Simulation summary

Formula; Space group; Method; net magnetic moment μ [μB per atom]
InMo3S3; P6_3/m; r2SCAN+rVV10; 0.00